| Compound | Symmetry | Case | Functional | Remark | Result |
|---|---|---|---|---|---|
| amorphous In-Ga-Zn oxide (In:Ga:Zn = 1:3:2) | - | O atom (bonded to 1 In and 2 Ga; 2.83 Å from the defect) at an O vacancy (charge +2; the missing O was bonded to 3 Ga and 1 Zn; nearest metals Ga at 2.1 Å, Ga at 2.3 Å, Ga at 2.3 Å, Zn at 2.4 Å and Ga at 3.0 Å) | LAK on r2SCAN geometries | such values missed their lab check; a learned potential made the glass | quadrupole coupling C_Q of ¹⁷O 5.15 MHz |
| SiHCl3* → SiHCl2* + Cl* over Si-terminated TaSi2(10-12) in the presence of 7.9 CH3 per nm² | - | 1.53 nm² cell | harmonic transition-state theory on r2SCAN+rVV10//rev-vdW-DF2 | the same calculation in rev-vdW-DF2 missed its lab check on clean surfaces' barriers; the surface itself rearranges; the layer has a lower arrangement that the search missed; the barrier may be too high, as the path starts above the reactants' lowest state; the layer rearranges into a higher form than its reference, and a lower one may exist; the barrier may be too low, as DFT didn't follow the whole path | log10 of the forward rate constant in s⁻¹ (200 °C) -8.8; log10 of the forward rate constant in s⁻¹ (300 °C) -5.0; log10 of the forward rate constant in s⁻¹ (400 °C) -2.3 |
| an extra Ag atom in amorphous silicon oxycarbide with 9% C and no H | - | charge +1, mean over cells' lowest sites | r²SCAN | the glass is a bond-switching model | Bader charge of Ag 0.76 e; net spin moment 0.0 μB |
| tetragonal HfSiO4 | #141 | V_O-Al_Si associate, charge 0, spin 1/2, about Cs symmetry, nucleus: Al with 3 O at 1.72 Å, part of the defect and with the most spin | HSE06 | - | quadrupole coupling eQVzz/h of ²⁷Al 13.4 MHz; field-gradient asymmetry η 0.86; net spin on the atom (in its Voronoi cell) 0.413 electrons; net s spin on the atom (in its PAW sphere) 0.036 electrons; net p spin on the atom (in its PAW sphere) 0.063 electrons; net d spin on the atom (in its PAW sphere) 0.014 electrons |
| gas-phase silylation reaction Ru(CH2CHCH2)2(cod) + SiH4 ⟶ Ru(CH2CHCH2)(SiH3)(cod) + CH3CHCH2 | - | cod: 1,5-cyclooctadiene | transition-state theory with Eckart tunneling on ωB97M-V//ωB97X-D3(BJ) | not checked against measurements; part of the path wasn't followed, so the barrier may be higher | log10 of the reaction probability per collision (100 °C, high-pressure limit) -14.0; log10 of the reaction probability per collision (200 °C, high-pressure limit) -11.8; log10 of the reaction probability per collision (300 °C, high-pressure limit) -10.3; log10 of the reaction probability per collision (400 °C, high-pressure limit) -9.3 |
| gas-phase dissociation V(SiMe3)Cl3 → V(SiMe3)Cl2 + Cl | - | - | ωB97M-V//ωB97X-D3(BJ) | not checked against measurements | bond dissociation energy at 0 K 3.54 eV |
| cubic ZnTe | #216 | H_i defect, charge -1, C2v symmetry | r²SCAN | - | mean distance from H to 2 Zn neighbours (for the defect's H, 64-site cell, one k-point) 1.721 Å; net spin moment 0 μB |
| cubic BN | - | interstitial Ge (Ge_i) diffusion, path: the lowest for long-range travel, charge +2 | HSE06 | not checked against measurements | migration barrier 5.01 eV |